diamond(111), with one H on each top C atom, after adsorbing 1.1 HF per nm², 0.88 nm² cell
functional: r²SCAN+rVV10
remark: a rebuilt layer, which a real surface needn't reach; from a provisional projection; this coverage is unstable against its neighbours, or a lower structure was missed
mean ICOHP of the intact C–C back bonds before modification, for surface C bonded to 1 F of the added atoms: -10.78 eV
mean ICOHP of the intact C–C back bonds after modification, for surface C bonded to 1 added F: -10.27 eV